Simulation summary

formula  space group  case  theory  remark  result
Li2La2Ge3  Cmcm  r2SCAN structure, axes a < c < b  LAK + Boltzmann transport with a constant mean free path  the same calculation in r2SCAN missed its lab check; a component's sign depends on the scattering that is assumed; so anisotropic that a polycrystal's value can lie far from the mean  ordinary R$_H$ (B ∥ a, B → 0, 295 K) -20.6 ×10⁻¹⁰ m³/C; initial slope dρ_H/dB of the ordinary Hall resistivity for B ∥ b at 295 K (negative if electron-like) 7.57 ×10⁻¹⁰ m³/C; low-field ordinary Hall coefficient R$_H$ at 295 K for B ∥ c 28.6 ×10⁻¹⁰ m³/C; directionally averaged low-field Hall coefficient R$_0$ at T = 295 K 5.22 ×10⁻¹⁰ m³/C
CsCl-type MgPd  -  r2SCAN-optimized geometry  r²SCAN + Boltzmann transport with a constant mean free path  this method missed its lab check; the lattice has imaginary phonons at 295 K in one or more functionals  ordinary Hall effect (OHE) coefficient at 295 K (weak field, negative for electrons) -0.570 ×10⁻¹⁰ m³/C
Re$_3$B  Cmcm, orthorhombic  r²SCAN geometry, a < c < b setting  r²SCAN + spin-orbit coupling + Boltzmann transport with a constant relaxation time  the same calculation in r2SCAN missed its lab check on Hall coefficients for a constant mean free path; so anisotropic that a polycrystal's value can lie far from the mean  ordinary R$_H$ (B ∥ a, B → 0, 295 K) -0.771 ×10⁻¹⁰ m³/C; initial slope dρ_H/dB of the ordinary Hall resistivity for B ∥ b at 295 K (negative if electron-like) -0.400 ×10⁻¹⁰ m³/C; low-field ordinary Hall coefficient R$_H$ at 295 K for B ∥ c -0.611 ×10⁻¹⁰ m³/C; directionally averaged low-field Hall coefficient R$_0$ at T = 295 K -0.594 ×10⁻¹⁰ m³/C
Hf$_2$PdH$_2$  I4/mmm, tetragonal  r2SCAN-optimized geometry  PBEsol + Boltzmann transport with a constant mean free path  the same calculation in r2SCAN missed its lab check; a component's sign depends on the scattering that is assumed  ordinary R$_H$ (B ∥ a, B → 0, 295 K) -1.17 ×10⁻¹⁰ m³/C; low-field ordinary Hall coefficient R$_H$ at 295 K for B ∥ c -0.403 ×10⁻¹⁰ m³/C; directionally averaged low-field Hall coefficient R$_0$ at T = 295 K -0.912 ×10⁻¹⁰ m³/C
CsCl-type LaZn  Pm-3m  r2SCAN structure  HSE06 + Boltzmann transport with a constant mean free path  the same calculation in r2SCAN missed its lab check; the lattice has imaginary phonons at 295 K in one or more functionals  ordinary Hall effect (OHE) coefficient at 295 K (weak field, negative for electrons) -1.33 ×10⁻¹⁰ m³/C
BaPdGe$_3$  I4mm, tetragonal  r2SCAN-optimized geometry  PBEsol + Boltzmann transport with a constant relaxation time  the same calculation in r2SCAN missed its lab check on Hall coefficients for a constant mean free path; the mean Hall coefficient's sign depends on the scattering that is assumed  ordinary R$_H$ (B ∥ a, B → 0, 295 K) 1.95 ×10⁻¹⁰ m³/C; low-field ordinary Hall coefficient R$_H$ at 295 K for B ∥ c 3.22 ×10⁻¹⁰ m³/C; directionally averaged low-field Hall coefficient R$_0$ at T = 295 K 2.37 ×10⁻¹⁰ m³/C
SrAg4Sb2  R-3m  r2SCAN structure  LAK + Boltzmann transport with a constant relaxation time  the same calculation in r2SCAN missed its lab check on Hall coefficients for a constant mean free path; the mean Hall coefficient's sign depends on the scattering that is assumed  ordinary R$_H$ (B ∥ a, B → 0, 295 K) -27.6 ×10⁻¹⁰ m³/C; low-field ordinary Hall coefficient R$_H$ at 295 K for B ∥ c 84.9 ×10⁻¹⁰ m³/C; directionally averaged low-field Hall coefficient R$_0$ at T = 295 K 9.92 ×10⁻¹⁰ m³/C
TaMoN  P4/nmm  r2SCAN structure  LAK + Boltzmann transport with a constant relaxation time  the same calculation in r2SCAN missed its lab check on Hall coefficients for a constant mean free path; the lattice has imaginary phonons at 295 K in one or more functionals; so anisotropic that a polycrystal's value can lie far from the mean  ordinary R$_H$ (B ∥ a, B → 0, 295 K) -1.09 ×10⁻¹⁰ m³/C; low-field ordinary Hall coefficient R$_H$ at 295 K for B ∥ c -1.22 ×10⁻¹⁰ m³/C; directionally averaged low-field Hall coefficient R$_0$ at T = 295 K -1.14 ×10⁻¹⁰ m³/C
LaMgAg  P$\bar{6}$2m, hexagonal  r2SCAN-optimized geometry  HSE06 + Boltzmann transport with a constant relaxation time  the same calculation in r2SCAN missed its lab check on Hall coefficients for a constant mean free path  ordinary R$_H$ (B ∥ a, B → 0, 295 K) 1.43 ×10⁻¹⁰ m³/C; low-field ordinary Hall coefficient R$_H$ at 295 K for B ∥ c 10.4 ×10⁻¹⁰ m³/C; directionally averaged low-field Hall coefficient R$_0$ at T = 295 K 4.42 ×10⁻¹⁰ m³/C
La$_3$Ni$_4$Ga$_2$  C2/m, monoclinic  r2SCAN-optimized geometry with lattice parameters b < c < a  LAK + Boltzmann transport with a constant mean free path  the same calculation in r2SCAN missed its lab check  directionally averaged low-field Hall coefficient R$_0$ at T = 295 K 1.93 ×10⁻¹⁰ m³/C
ScPdSn  P$\bar{6}$2c, hexagonal  r2SCAN-optimized geometry  r²SCAN + spin-orbit coupling + Boltzmann transport with a constant mean free path  the same calculation in r2SCAN missed its lab check; a component's sign depends on the scattering that is assumed; so anisotropic that a polycrystal's value can lie far from the mean  ordinary R$_H$ (B ∥ a, B → 0, 295 K) 2.46 ×10⁻¹⁰ m³/C; low-field ordinary Hall coefficient R$_H$ at 295 K for B ∥ c 1.97 ×10⁻¹⁰ m³/C; directionally averaged low-field Hall coefficient R$_0$ at T = 295 K 2.29 ×10⁻¹⁰ m³/C
BaSb$_2$  P2$_1$/m, monoclinic  r²SCAN meta-GGA geometry, axes labelled c, a, b from longest to shortest  r²SCAN + Boltzmann transport with a constant relaxation time  this method missed its lab check on Hall coefficients for a constant mean free path; without dispersion, so weakly bound layers or chains may lie too far apart; its Fermi surface is small, so slight doping could change this greatly  directionally averaged low-field Hall coefficient R$_0$ at T = 295 K -255 ×10⁻¹⁰ m³/C
Nb  Im$\bar{3}$m, cubic  r2SCAN-optimized geometry  HSE06 + Boltzmann transport with a constant mean free path  the same calculation in r2SCAN missed its lab check  ordinary Hall effect (OHE) coefficient at 295 K (weak field, negative for electrons) 0.945 ×10⁻¹⁰ m³/C
Sr5Al9  R-3m  r2SCAN structure  r²SCAN + spin-orbit coupling + Boltzmann transport with a constant relaxation time  the same calculation in r2SCAN missed its lab check on Hall coefficients for a constant mean free path; so anisotropic that a polycrystal's value can lie far from the mean  ordinary R$_H$ (B ∥ a, B → 0, 295 K) 5.51 ×10⁻¹⁰ m³/C; low-field ordinary Hall coefficient R$_H$ at 295 K for B ∥ c 5.17 ×10⁻¹⁰ m³/C; directionally averaged low-field Hall coefficient R$_0$ at T = 295 K 5.40 ×10⁻¹⁰ m³/C
Ru$_5$Si$_3$  Pbam, orthorhombic  r2SCAN-optimized geometry with lattice parameters c < a < b  r²SCAN + Boltzmann transport with a constant mean free path  this method missed its lab check; the mean Hall coefficient's sign depends on the scattering that is assumed; the bands' parts of the mean Hall coefficient nearly cancel, so unequal scattering could change even its sign; so anisotropic that a polycrystal's value can lie far from the mean  ordinary R$_H$ (B ∥ a, B → 0, 295 K) 0.485 ×10⁻¹⁰ m³/C; initial slope dρ_H/dB of the ordinary Hall resistivity for B ∥ b at 295 K (negative if electron-like) 1.21 ×10⁻¹⁰ m³/C; low-field ordinary Hall coefficient R$_H$ at 295 K for B ∥ c -0.948 ×10⁻¹⁰ m³/C; directionally averaged low-field Hall coefficient R$_0$ at T = 295 K 0.248 ×10⁻¹⁰ m³/C
L12 LaSn$_3$  Pm$\bar{3}$m, cubic  r2SCAN-optimized geometry  r²SCAN + Boltzmann transport with a constant mean free path  this method missed its lab check  ordinary Hall effect (OHE) coefficient at 295 K (weak field, negative for electrons) -0.949 ×10⁻¹⁰ m³/C
Ir$_6$Sn$_5$B$_2$  P$\bar{6}$2m, hexagonal  r2SCAN-optimized geometry  HSE06 + Boltzmann transport with a constant mean free path  the same calculation in r2SCAN missed its lab check  ordinary R$_H$ (B ∥ a, B → 0, 295 K) 2.71 ×10⁻¹⁰ m³/C; low-field ordinary Hall coefficient R$_H$ at 295 K for B ∥ c 0.431 ×10⁻¹⁰ m³/C; directionally averaged low-field Hall coefficient R$_0$ at T = 295 K 1.95 ×10⁻¹⁰ m³/C
Ti$_2$Pd$_3$  Cmcm, orthorhombic  r²SCAN geometry, cell setting with c < b < a  PBEsol + Boltzmann transport with a constant mean free path  the same calculation in r2SCAN missed its lab check; the mean Hall coefficient's sign depends on the scattering that is assumed  ordinary R$_H$ (B ∥ a, B → 0, 295 K) 0.105 ×10⁻¹⁰ m³/C; initial slope dρ_H/dB of the ordinary Hall resistivity for B ∥ b at 295 K (negative if electron-like) 0.951 ×10⁻¹⁰ m³/C; low-field ordinary Hall coefficient R$_H$ at 295 K for B ∥ c 0.590 ×10⁻¹⁰ m³/C; directionally averaged low-field Hall coefficient R$_0$ at T = 295 K 0.549 ×10⁻¹⁰ m³/C
D024 ZrPd$_3$  -  r2SCAN-optimized geometry  r²SCAN + Boltzmann transport with a constant relaxation time  this method missed its lab check on Hall coefficients for a constant mean free path; a component's sign depends on the scattering that is assumed  ordinary R$_H$ (B ∥ a, B → 0, 295 K) 10.7 ×10⁻¹⁰ m³/C; low-field ordinary Hall coefficient R$_H$ at 295 K for B ∥ c 27.1 ×10⁻¹⁰ m³/C; directionally averaged low-field Hall coefficient R$_0$ at T = 295 K 16.2 ×10⁻¹⁰ m³/C
SrMgPt  Pnma, orthorhombic  r²SCAN meta-GGA geometry, axes labelled c, a, b from longest to shortest  HSE06 + Boltzmann transport with a constant mean free path  the same calculation in r2SCAN missed its lab check; the mean Hall coefficient's sign depends on the scattering that is assumed  ordinary R$_H$ (B ∥ a, B → 0, 295 K) -2.24 ×10⁻¹⁰ m³/C; initial slope dρ_H/dB of the ordinary Hall resistivity for B ∥ b at 295 K (negative if electron-like) 1.29 ×10⁻¹⁰ m³/C; low-field ordinary Hall coefficient R$_H$ at 295 K for B ∥ c -3.13 ×10⁻¹⁰ m³/C; directionally averaged low-field Hall coefficient R$_0$ at T = 295 K -1.36 ×10⁻¹⁰ m³/C
HfNiAl  P$\bar{6}$2m, hexagonal  r2SCAN-optimized geometry  r²SCAN + spin-orbit coupling + Boltzmann transport with a constant mean free path  the same calculation in r2SCAN missed its lab check; so anisotropic that a polycrystal's value can lie far from the mean  ordinary R$_H$ (B ∥ a, B → 0, 295 K) 1.70 ×10⁻¹⁰ m³/C; low-field ordinary Hall coefficient R$_H$ at 295 K for B ∥ c 69.3 ×10⁻¹⁰ m³/C; directionally averaged low-field Hall coefficient R$_0$ at T = 295 K 24.2 ×10⁻¹⁰ m³/C
IrIn$_2$  Fddd, orthorhombic  crystal structure from r²SCAN, cell edges a, b, c in order of increasing length  r²SCAN + spin-orbit coupling + Boltzmann transport with a constant mean free path  the same calculation in r2SCAN missed its lab check  ordinary R$_H$ (B ∥ a, B → 0, 295 K) -0.427 ×10⁻¹⁰ m³/C; initial slope dρ_H/dB of the ordinary Hall resistivity for B ∥ b at 295 K (negative if electron-like) 2.98 ×10⁻¹⁰ m³/C; low-field ordinary Hall coefficient R$_H$ at 295 K for B ∥ c 0.590 ×10⁻¹⁰ m³/C; directionally averaged low-field Hall coefficient R$_0$ at T = 295 K 1.05 ×10⁻¹⁰ m³/C
Sr$_2$Pd$_2$Al  Fdd2, orthorhombic  r2SCAN-optimized geometry with lattice parameters c < a < b  r²SCAN + Boltzmann transport with a constant mean free path  this method missed its lab check; the mean Hall coefficient's sign depends on the scattering that is assumed; the bands' parts of the mean Hall coefficient nearly cancel, so unequal scattering could change even its sign  ordinary R$_H$ (B ∥ a, B → 0, 295 K) -1.05 ×10⁻¹⁰ m³/C; initial slope dρ_H/dB of the ordinary Hall resistivity for B ∥ b at 295 K (negative if electron-like) 1.43 ×10⁻¹⁰ m³/C; low-field ordinary Hall coefficient R$_H$ at 295 K for B ∥ c 0.414 ×10⁻¹⁰ m³/C; directionally averaged low-field Hall coefficient R$_0$ at T = 295 K 0.265 ×10⁻¹⁰ m³/C
ScSn2  I41/amd  r2SCAN structure  HSE06 + Boltzmann transport with a constant mean free path  the same calculation in r2SCAN missed its lab check; so anisotropic that a polycrystal's value can lie far from the mean  ordinary R$_H$ (B ∥ a, B → 0, 295 K) -2.29 ×10⁻¹⁰ m³/C; low-field ordinary Hall coefficient R$_H$ at 295 K for B ∥ c -0.995 ×10⁻¹⁰ m³/C; directionally averaged low-field Hall coefficient R$_0$ at T = 295 K -1.86 ×10⁻¹⁰ m³/C
Li$_2$Pd  P6/mmm, hexagonal  r2SCAN-optimized geometry  r²SCAN + spin-orbit coupling + Boltzmann transport with a constant relaxation time  the same calculation in r2SCAN missed its lab check on Hall coefficients for a constant mean free path; the lattice has imaginary phonons at 295 K in one or more functionals; so anisotropic that a polycrystal's value can lie far from the mean  ordinary R$_H$ (B ∥ a, B → 0, 295 K) -1.01 ×10⁻¹⁰ m³/C; low-field ordinary Hall coefficient R$_H$ at 295 K for B ∥ c -0.405 ×10⁻¹⁰ m³/C; directionally averaged low-field Hall coefficient R$_0$ at T = 295 K -0.807 ×10⁻¹⁰ m³/C
Hf$_3$Te$_2$  I4/mmm, tetragonal  r2SCAN-optimized geometry  PBEsol + Boltzmann transport with a constant mean free path  the same calculation in r2SCAN missed its lab check; without dispersion, so weakly bound layers or chains may lie too far apart; so anisotropic that a polycrystal's value can lie far from the mean  ordinary R$_H$ (B ∥ a, B → 0, 295 K) 5.72 ×10⁻¹⁰ m³/C; low-field ordinary Hall coefficient R$_H$ at 295 K for B ∥ c -4.36 ×10⁻¹⁰ m³/C; directionally averaged low-field Hall coefficient R$_0$ at T = 295 K 2.36 ×10⁻¹⁰ m³/C
Y$_3$Ir  Pnma, orthorhombic  r2SCAN-optimized geometry with lattice parameters c < a < b  PBEsol + Boltzmann transport with a constant mean free path  the same calculation in r2SCAN missed its lab check; a component's sign depends on the scattering that is assumed  ordinary R$_H$ (B ∥ a, B → 0, 295 K) 5.99 ×10⁻¹⁰ m³/C; initial slope dρ_H/dB of the ordinary Hall resistivity for B ∥ b at 295 K (negative if electron-like) 0.792 ×10⁻¹⁰ m³/C; low-field ordinary Hall coefficient R$_H$ at 295 K for B ∥ c -3.80 ×10⁻¹⁰ m³/C; directionally averaged low-field Hall coefficient R$_0$ at T = 295 K 0.994 ×10⁻¹⁰ m³/C
Y$_5$Pt$_3$  P6$_3$/mcm, hexagonal  r2SCAN-optimized geometry  r²SCAN + spin-orbit coupling + Boltzmann transport with a constant relaxation time  the same calculation in r2SCAN missed its lab check on Hall coefficients for a constant mean free path; the mean Hall coefficient's sign depends on the scattering that is assumed; so anisotropic that a polycrystal's value can lie far from the mean  ordinary R$_H$ (B ∥ a, B → 0, 295 K) 4.63 ×10⁻¹⁰ m³/C; low-field ordinary Hall coefficient R$_H$ at 295 K for B ∥ c -11.5 ×10⁻¹⁰ m³/C; directionally averaged low-field Hall coefficient R$_0$ at T = 295 K -0.742 ×10⁻¹⁰ m³/C
TaRuP  Pnma, orthorhombic  r²SCAN meta-GGA geometry, axes labelled c, a, b from longest to shortest  PBEsol + Boltzmann transport with a constant relaxation time  the same calculation in r2SCAN missed its lab check on Hall coefficients for a constant mean free path; a component's sign depends on the scattering that is assumed; so anisotropic that a polycrystal's value can lie far from the mean  ordinary R$_H$ (B ∥ a, B → 0, 295 K) 0.049 ×10⁻¹⁰ m³/C; initial slope dρ_H/dB of the ordinary Hall resistivity for B ∥ b at 295 K (negative if electron-like) -9.93 ×10⁻¹⁰ m³/C; low-field ordinary Hall coefficient R$_H$ at 295 K for B ∥ c -13.5 ×10⁻¹⁰ m³/C; directionally averaged low-field Hall coefficient R$_0$ at T = 295 K -7.80 ×10⁻¹⁰ m³/C
Hf$_2$PdSb$_3$  P$\bar{4}$m2, tetragonal  r2SCAN-optimized geometry  r²SCAN + spin-orbit coupling + Boltzmann transport with a constant relaxation time  the same calculation in r2SCAN missed its lab check on Hall coefficients for a constant mean free path; so anisotropic that a polycrystal's value can lie far from the mean  ordinary R$_H$ (B ∥ a, B → 0, 295 K) 2.25 ×10⁻¹⁰ m³/C; low-field ordinary Hall coefficient R$_H$ at 295 K for B ∥ c -1.83 ×10⁻¹⁰ m³/C; directionally averaged low-field Hall coefficient R$_0$ at T = 295 K 0.889 ×10⁻¹⁰ m³/C
LaIrGe$_3$  I4mm, tetragonal  r2SCAN-optimized geometry  HSE06 + Boltzmann transport with a constant mean free path  the same calculation in r2SCAN missed its lab check  ordinary R$_H$ (B ∥ a, B → 0, 295 K) 1.83 ×10⁻¹⁰ m³/C; low-field ordinary Hall coefficient R$_H$ at 295 K for B ∥ c 2.49 ×10⁻¹⁰ m³/C; directionally averaged low-field Hall coefficient R$_0$ at T = 295 K 2.05 ×10⁻¹⁰ m³/C
WCoB  Pnma  r2SCAN structure, axes b < a < c  LAK + Boltzmann transport with a constant relaxation time  the same calculation in r2SCAN missed its lab check on Hall coefficients for a constant mean free path  ordinary R$_H$ (B ∥ a, B → 0, 295 K) 5.65 ×10⁻¹⁰ m³/C; initial slope dρ_H/dB of the ordinary Hall resistivity for B ∥ b at 295 K (negative if electron-like) 8.15 ×10⁻¹⁰ m³/C; low-field ordinary Hall coefficient R$_H$ at 295 K for B ∥ c -15.8 ×10⁻¹⁰ m³/C; directionally averaged low-field Hall coefficient R$_0$ at T = 295 K -0.671 ×10⁻¹⁰ m³/C